Compound  Symmetry  System  Functional  Remark  Result
baddeleyite-type HfO2  -  Cu_i–Sr_Hf, charge 0, spin 1/2, about C1 symmetry, nucleus: Hf with 7 O at 2.04 to 2.29 Å, 3.77 Å from the atom with the most spin  HSE06  -  net spin on the atom (in its Voronoi cell) 0.003 electrons; net d spin on the atom (in its PAW sphere) 0.003 electrons
HfO4Zr  Pc  Y_Zr–La_Hf, polar orthorhombic phase, Hf and Zr in alternate (001) planes, charge -1, spin 1/2, about C1 symmetry, nucleus: Hf with 7 O at 2.07 to 2.20 Å, 2.13 Å from the atom with the most spin  DD-PBE0 on HSE06 geometries  this charge is never the stable one; the defect's images may have set the spin's place  net spin on the atom (in its Voronoi cell) -0.007 electrons
A-type La2O3  -  v_O–Si_La, charge 0, spin 1/2, on the O site with 4 La at a mean 2.39 Å, about Cs symmetry, nucleus: La with 6 O at 2.33 to 2.83 Å, 3.87 Å from the atom with the most spin  DD-PBE0 on HSE06 geometries  this charge is never the stable one  net spin on the atom (in its Voronoi cell) 0.156 electrons
c-Si  -  point defect Bi_Si, charge 0, spin 1/2, about Td symmetry, nucleus: Si with 4 Si at 2.36 Å, 6.67 Å from the atom with the most spin, mean of 4 alike  DD-PBE0 on HSE06 geometries  the cell is far too small for this state  net spin on the atom (in its Voronoi cell) 0.004 electrons